VO2 (vanadium dioxide) in Pmn21 was studied in r²SCAN+U, where its mass per unit volume equals 4.65 g/cm^3. Experimentally, VO2 (monoclinic, P21/c) has a density of 4.65 g/cm³ (X-ray density).
GdSeF in P4/nmm was studied in r2SCAN meta-GGA, where its mass per unit volume equals 7.71 g/cm^3, its decomposition energy (negative if stable) equals -5 meV atom⁻¹ and its cohesive energy equals 5.63 eV per atom.
Ba2H3PO4(HPO3)2 in P1 was studied in r2SCAN meta-GGA, where its mass per unit volume equals 3.31 g/cm^3, its decomposition energy (negative if stable) equals 25 meV atom⁻¹ and its cohesive energy equals 4.84 eV per atom.
TiGeSi in Cmcm was studied in r²SCAN+rVV10, where its mass per unit volume equals 5.48 g/cm^3, its decomposition energy (negative if stable) equals 36 meV atom⁻¹, its cohesive energy equals 5.11 eV per atom and its density of states at the Fermi energy equals 0.23 per eV per atom.
Within r2SCAN meta-GGA, thiospinel magnesium thiochromite is found to have a mass per unit volume of 3.23 g/cm^3, a decomposition energy (negative if stable) of -23 meV atom⁻¹ and a cohesive energy of 4.18 eV per atom.
SrPd2As2 in I4/mmm was studied in DFT (PBE), where its mass per unit volume equals 7.34 g/cm^3, its decomposition energy (negative if stable) equals -13 meV atom⁻¹, its cohesive energy equals 3.76 eV per atom and its density of states at the Fermi energy equals 0.40 per eV per atom.
MoBr2F2 in Cmce was studied in r²SCAN+rVV10, where its mass per unit volume equals 4.22 g/cm^3, its decomposition energy (negative if stable) equals 62 meV atom⁻¹ and its cohesive energy equals 3.76 eV per atom.
CsHgCoF6 in I-4m2 was studied in r²SCAN+U, where its mass per unit volume equals 5.39 g/cm^3.
CsCl5 in I4/mmm was studied in r²SCAN+rVV10, where its mass per unit volume equals 2.66 g/cm^3, its decomposition energy (negative if stable) equals 11 meV atom⁻¹ and its cohesive energy equals 2.17 eV per atom.
LiMnWCl6 in C2 was studied in r²SCAN+U, where its mass per unit volume equals 3.60 g/cm^3 and its decomposition energy (negative if stable) equals 28 meV atom⁻¹.
Within r²SCAN+rVV10, SeO2 (selenium(IV) oxide) in Pmc21 is found to have a mass per unit volume of 3.96 g/cm^3, a decomposition energy (negative if stable) of 51 meV atom⁻¹ and a cohesive energy of 3.50 eV per atom. Experiment gives SeO2 (downeyite, P42/mbc) a density of 4.161 g/cm³ (X-ray).
K2CuScCl6 in P21 (without spin polarization) was studied in r²SCAN+rVV10, where its mass per unit volume equals 2.68 g/cm^3 and its cohesive energy equals 3.88 eV per atom.